First-principles data

According to r2SCAN+SOC, Li2ZnSnSe4 in Pc has an undoped electrical conductivity over relaxation time at 900 K of 2.3e-05 ×10¹⁸ per Ω m s.
At the HSE06+SOC level, Ba4BiAsO in I4mm shows an a-axis electrical conductivity per relaxation time σ/τ of the undoped material at 300 K of 1.8e-06 ×10¹⁸ per Ω m s and a σc/τ (undoped, 300 K) of 2.8e-07 ×10¹⁸ per Ω m s.
According to HSE06+SOC, Ag1 In5 S4 Se4 in No. 111 has an a-axis electrical conductivity per relaxation time σ/τ of the undoped material at 600 K of 7.9e-05 ×10¹⁸ per Ω m s and a σc/τ (undoped, 600 K) of 6.2e-05 ×10¹⁸ per Ω m s.
At the HSE06+SOC level, ordered CaTe0.8Se0.2 in No. 71 shows an a-axis electrical conductivity per relaxation time σ/τ of the undoped material at 900 K of 2.2e-05 ×10¹⁸ per Ω m s, an undoped conductivity σ along lattice vector b divided by scattering time τ at 900 K of 2e-05 ×10¹⁸ per Ω m s and a σc/τ (undoped, 900 K) of 1.6e-05 ×10¹⁸ per Ω m s.
According to HSE06+SOC, CuC2NH2Br in No. 2 has an undoped electrical conductivity over relaxation time along the best-conducting direction at 900 K of 7.8e-05 ×10¹⁸ per Ω m s, a second-highest principal conductivity over scattering time at 900 K without doping of 2.8e-05 ×10¹⁸ per Ω m s and an undoped σ/τ along the least conducting axis at 900 K of 2.6e-06 ×10¹⁸ per Ω m s.
According to HSE06+SOC, β-InSe has a σc/τ (undoped, 600 K) of 5.2e-05 ×10¹⁸ per Ω m s and a σc/τ (undoped, 900 K) of 0.0040 ×10¹⁸ per Ω m s.
At the HSE06+SOC level, Hf1 S3 in No. 11 shows an undoped electrical conductivity over relaxation time at 900 K of 6.5e-05 ×10¹⁸ per Ω m s.
According to r2SCAN+SOC, In2 S7 Sn3 in No. 11 (remark: The undoped crystal's own electrons and holes change the coefficient by 10 μV/K or more up to 10¹⁸ per cm³ at 600 K and up to 10¹⁹ at 900 K, and the second set's often at heavier doping and lower temperature too. Those values hang on the gap, and on giving electrons and holes the same relaxation time. r2SCAN usually makes a gap too narrow. HSE06 gives these bands a gap of 1.02 eV) has an undoped σ/τ along the least conducting axis at 300 K of 3.8e-06 ×10¹⁸ per Ω m s.